Calculated properties

compound, system, theory, remark, result
amorphous Ga-Zn oxide (Ga:Zn = 1:2), "O atom (bonded to 4 Zn; 3.14 Å from the defect) at an O vacancy (charge +2; the missing O was bonded to 1 Ga and 3 Zn; nearest metals Ga at 2.1 Å, Zn at 2.4 Å, Zn at 2.4 Å, Zn at 2.6 Å and Zn at 3.3 Å)", HSE06 on r²SCAN geometries, "such values missed their lab check; a learned potential made the glass; includes a lasting rearrangement of the glass; the sign means little, as η is near 1", ¹⁷O quadrupolar coupling constant C_Q 1.76 MHz
non-crystalline In–Ga–Zn oxide with [In]:[Ga]:[Zn] = 3:2:1, "O atom (bonded to 3 In and 1 Zn at 1.89 to 2.41 Å), non-defective cell, melt-quench realization 8", LAK on r²SCAN geometries, such values missed their lab check; a learned potential made the glass, ¹⁷O quadrupolar coupling constant C_Q 2.26 MHz
non-crystalline In–Ga–Zn oxide with [In]:[Ga]:[Zn] = 2:1:3, "O atom (bonded to 1 In, 1 Ga and 1 Zn; to 1 In, 1 Ga and 2 Zn without the defect; 3.71 Å from the defect) at an O vacancy (charge 0; the missing O was bonded to 1 In, 1 Ga and 2 Zn; nearest metals Zn at 1.6 Å, Zn at 1.6 Å, In at 2.0 Å, Ga at 2.3 Å and Zn at 3.3 Å)", r2SCAN, such values missed their lab check; a learned potential made the glass, ¹⁷O quadrupolar coupling constant C_Q 2.75 MHz; asymmetry parameter of the nuclear quadrupole interaction 0.68
amorphous In-Ga oxide (In:Ga = 1:2), "O atom (bonded to 1 In and 2 Ga at 1.83 to 2.17 Å), defect-free, quenched sample 7", LAK on r²SCAN geometries, "such values missed their lab check; a learned potential made the glass; the sign means little, as η is near 1", ¹⁷O quadrupolar coupling constant C_Q -4.66 MHz
a-InZnO (In:Zn = 2:1), "O atom (bonded to 3 In; 3.35 Å from the defect) at an O vacancy holding two H (charge 0; as two H on metals; the missing O was bonded to 4 In; nearest metals In at 1.7 Å, In at 2.4 Å, In at 2.4 Å, In at 2.8 Å and Zn at 3.7 Å)", LAK on r²SCAN geometries, such values missed their lab check; a learned potential made the glass; includes a lasting rearrangement of the glass, ¹⁷O quadrupolar coupling constant C_Q 5.64 MHz
non-crystalline In–Ga–Zn oxide with [In]:[Ga]:[Zn] = 1:2:1, "O atom (bonded to 1 In, 1 Ga and 2 Zn at 1.88 to 2.18 Å), non-defective cell, melt-quench realization 7", LAK on r²SCAN geometries, such values missed their lab check; a learned potential made the glass, ¹⁷O quadrupolar coupling constant C_Q 2.59 MHz
a-InGaO (In:Ga = 1:5), "O atom (bonded to 3 Ga; 2.73 Å from the defect) at an O vacancy (charge 0; the missing O was bonded to 3 Ga; nearest metals Ga at 1.5 Å, Ga at 1.5 Å, Ga at 3.4 Å, Ga at 3.7 Å and Ga at 3.7 Å)", LAK on r²SCAN geometries, such values missed their lab check; a learned potential made the glass; includes a lasting rearrangement of the glass, ¹⁷O quadrupolar coupling constant C_Q 5.62 MHz
a-InGaO (In:Ga = 3:1), "O atom (bonded to 2 In and 2 Ga; 2.56 Å from the defect) at an O vacancy holding one H (charge -1; as H on metal; the missing O was bonded to 3 In and 1 Ga; nearest metals In at 1.9 Å, In at 2.0 Å, Ga at 2.1 Å, In at 2.7 Å and Ga at 3.7 Å)", LAK on r²SCAN geometries, "such values missed their lab check; a learned potential made the glass; it may ionize in a larger cell; metals trap two of the electrons, and in HSE06 such forms are almost never as stable as charge +1", ¹⁷O quadrupolar coupling constant C_Q 1.88 MHz
non-crystalline In–Ga–Zn oxide with [In]:[Ga]:[Zn] = 2:3:1, "O atom (bonded to 2 In and 1 Ga at 1.83 to 2.10 Å), non-defective cell, melt-quench realization 4", LAK on r²SCAN geometries, such values missed their lab check; a learned potential made the glass, ¹⁷O quadrupolar coupling constant C_Q 5.23 MHz
a-InGaO (In:Ga = 1:1), "O atom (bonded to 2 In and 2 Ga; 2.54 Å from the defect) at an O vacancy with one H 4.3 Å away (charge -1; as H on metal; the missing O was bonded to 1 In and 2 Ga; the metals nearest to the vacant site are Ga at 1.6 Å, Ga at 1.7 Å, In at 1.8 Å, Ga at 2.7 Å and Ga at 4.2 Å)", LAK on r²SCAN geometries, "such values missed their lab check; a learned potential made the glass; metals trap two of the electrons, and in HSE06 such forms are almost never as stable as charge +1; the sign means little, as η is near 1", ¹⁷O quadrupolar coupling constant C_Q -2.55 MHz
glassy InGaZnO4, "O atom (bonded to 3 Ga; 2.90 Å from the defect) at interstitial H (charge -1; as H on metal; nearest metals Ga at 1.7 Å, Zn at 1.7 Å, Zn at 2.7 Å, Ga at 3.3 Å and Ga at 3.3 Å)", r2SCAN, such values missed their lab check; a learned potential made the glass; usually not the lowest form at this charge; includes a lasting rearrangement of the glass, ¹⁷O quadrupolar coupling constant C_Q 3.66 MHz; asymmetry parameter of the nuclear quadrupole interaction 0.36
a-GaZnO (Ga:Zn = 2:1), "O atom (bonded to 2 Ga and 2 Zn; 3.06 Å from the defect) at interstitial H (charge -1; as a hydroxyl; nearest metals Ga at 2.4 Å, Zn at 2.7 Å, Ga at 2.7 Å, Ga at 3.0 Å and Zn at 3.1 Å)", HSE06 on r²SCAN geometries, such values missed their lab check; a learned potential made the glass; metals trap two of the electrons, ¹⁷O quadrupolar coupling constant C_Q 3.92 MHz
amorphous In-Ga-Zn oxide (In:Ga:Zn = 1:4:1), "O atom (bonded to 3 Ga at 1.83 to 1.90 Å), defect-free, quenched sample 5", r²SCAN with semicore states, such values missed their lab check; a learned potential made the glass, ¹⁷O quadrupolar coupling constant C_Q 5.64 MHz
a-InZnO (In:Zn = 1:3), "O atom (bonded to 4 Zn; 3.52 Å from the defect) at interstitial H (charge -1; as a hydroxyl; nearest metals Zn at 2.3 Å, Zn at 2.4 Å, Zn at 2.5 Å, Zn at 2.5 Å and Zn at 2.5 Å)", LAK on r²SCAN geometries, "such values missed their lab check; a learned potential made the glass; it may ionize in a larger cell; metals trap two of the electrons, and in HSE06 such forms are almost never as stable as charge +1", ¹⁷O quadrupolar coupling constant C_Q 1.51 MHz
non-crystalline In–Ga–Zn oxide with [In]:[Ga]:[Zn] = 10:1:1, "O atom (bonded to 4 In at 2.13 to 2.39 Å), non-defective cell, melt-quench realization 6", r²SCAN with semicore states, such values missed their lab check; a learned potential made the glass, ¹⁷O quadrupolar coupling constant C_Q 2.02 MHz
glassy Ga2O3, "O atom (bonded to 3 Ga; 3.15 Å from the defect) at interstitial H (charge +1; as a hydroxyl; nearest metals Ga at 2.5 Å, Ga at 2.5 Å, Ga at 2.7 Å, Ga at 2.9 Å and Ga at 3.1 Å)", LAK on r²SCAN geometries, such values missed their lab check; a learned potential made the glass, ¹⁷O quadrupolar coupling constant C_Q 5.13 MHz
a-InGaO (In:Ga = 2:1), "O atom (bonded to 1 In and 3 Ga; to 1 In and 2 Ga without the defect; 2.85 Å from the defect) at interstitial H (charge -1; as H on metal; nearest metals Ga at 1.5 Å, In at 2.5 Å, Ga at 2.6 Å, Ga at 3.1 Å and In at 3.4 Å)", r2SCAN, such values missed their lab check; a learned potential made the glass; usually not the lowest form at this charge; includes a lasting rearrangement of the glass, ¹⁷O quadrupolar coupling constant C_Q 3.81 MHz; asymmetry parameter of the nuclear quadrupole interaction 0.64
a-InZnO (In:Zn = 5:1), "O atom (bonded to 4 In; 3.51 Å from the defect) at an O vacancy with one H 3.4 Å away (charge -1; as H on metal; the missing O was bonded to 3 In and 1 Zn; the metals nearest to the vacant site are In at 1.7 Å, In at 2.0 Å, In at 2.4 Å, In at 2.5 Å and Zn at 3.7 Å)", HSE06 on r²SCAN geometries, "such values missed their lab check; a learned potential made the glass; the structure isn't a minimum in HSE06; it may ionize in a larger cell; metals trap two of the electrons, and in HSE06 such forms are almost never as stable as charge +1", ¹⁷O quadrupolar coupling constant C_Q 2.94 MHz
non-crystalline In–Ga–Zn oxide with [In]:[Ga]:[Zn] = 5:1:3, "O atom (bonded to 4 In; 2.83 Å from the defect) at interstitial H (charge -1; as a hydroxyl; nearest metals In at 2.5 Å, In at 2.5 Å, Zn at 2.5 Å, In at 2.6 Å and In at 2.7 Å)", r2SCAN, "such values missed their lab check; a learned potential made the glass; it may ionize in a larger cell; metals trap two of the electrons, and in HSE06 such forms are almost never as stable as charge +1; includes a lasting rearrangement of the glass; the sign means little, as η is near 1", ¹⁷O quadrupolar coupling constant C_Q -1.13 MHz; asymmetry parameter of the nuclear quadrupole interaction 0.94
a-GaZnO (Ga:Zn = 1:5), "O atom (bonded to 1 Ga and 2 Zn; 3.26 Å from the defect) at interstitial H (charge -1; as H on metal; nearest metals Zn at 1.6 Å, Zn at 1.7 Å, Zn at 2.5 Å, Zn at 3.0 Å and Ga at 3.0 Å)", r2SCAN, such values missed their lab check; a learned potential made the glass; usually not the lowest form at this charge; includes a lasting rearrangement of the glass, ¹⁷O quadrupolar coupling constant C_Q 4.38 MHz; asymmetry parameter of the nuclear quadrupole interaction 0.23
non-crystalline In–Ga–Zn oxide with [In]:[Ga]:[Zn] = 1:1:2, "O atom (bonded to 2 In and 1 Ga; to 2 In, 1 Ga and 1 Zn without the defect; 3.36 Å from the defect) at an O vacancy with one H 4.8 Å away (charge -1; as H on metal; the missing O was bonded to 1 In and 2 Zn; the metals nearest to the vacant site are In at 1.4 Å, Zn at 2.0 Å, Zn at 2.5 Å, Zn at 3.1 Å and Zn at 3.3 Å)", HSE06 on r²SCAN geometries, "such values missed their lab check; a learned potential made the glass; metals trap two of the electrons, and in HSE06 such forms are almost never as stable as charge +1", ¹⁷O quadrupolar coupling constant C_Q 4.42 MHz
a-GaZnO (Ga:Zn = 1:1), "O atom (bonded to 1 Ga and 2 Zn; to 2 Ga and 2 Zn without the defect; 3.23 Å from the defect) at interstitial H (charge -1; as a hydroxyl; nearest metals Zn at 2.2 Å, Zn at 2.5 Å, Ga at 2.7 Å, Ga at 2.8 Å and Ga at 3.0 Å)", HSE06 on r²SCAN geometries, such values missed their lab check; a learned potential made the glass; metals trap two of the electrons, ¹⁷O quadrupolar coupling constant C_Q -3.50 MHz
amorphous In2O3, "O atom (bonded to 4 In; 3.26 Å from the defect) at interstitial H (charge -1; as a hydroxyl; nearest metals In at 2.7 Å, In at 2.8 Å, In at 2.9 Å, In at 3.2 Å and In at 3.7 Å)", HSE06 on r²SCAN geometries, "such values missed their lab check; a learned potential made the glass; metals trap two of the electrons, and in HSE06 such forms are almost never as stable as charge +1", ¹⁷O quadrupolar coupling constant C_Q -4.08 MHz
a-InZnO (In:Zn = 1:5), "O atom (bonded to 4 Zn; 2.92 Å from the defect) at an O vacancy holding one H (charge -1; as H on metal; the missing O was bonded to 1 In and 3 Zn; nearest metals Zn at 1.9 Å, Zn at 2.0 Å, Zn at 2.1 Å, In at 2.6 Å and Zn at 3.1 Å)", LAK on r²SCAN geometries, "such values missed their lab check; a learned potential made the glass; metals trap two of the electrons, and in HSE06 such forms are almost never as stable as charge +1", ¹⁷O quadrupolar coupling constant C_Q 0.51 MHz